Calculated properties

Within transition-state theory on optB88-vdW//r²SCAN+rVV10 (no better than guessing on published processes), the initial uptake of Mo(CO)6 with no inhibitor on bare Mo(110) versus hydroxylated rutile SnO2(110), with 4.7 terminal OH and 4.7 bridging OH per nm² (precursor at 10 Pa) (remark: r2SCAN+rVV10 missed its lab check on sticking probabilities; first steps on ideal surfaces, not a film's selectivity; this approach missed its lab check on selectivity; uptake on Mo(110) may be too high) is found to have a log10 of the uptake rate on Mo(110) over that on SnO2 (150 °C) of 12.4, a log10 of the uptake rate on Mo(110) over that on SnO2 (250 °C) of 10.7 and a log10 of the uptake rate on Mo(110) over that on SnO2 (350 °C) of 9.6.